At the DFT (PBE) level, Ba₄AlFeNb₂O₁₂ (space group Amm2) (+1.5% uniaxial deformation along [010]) shows a volume of 13.6 Å3/atom.
At the rev-vdW-DF2 level, PbGeO₂ (space group Cm) shows an effective mass of electrons of 0.39 m_0.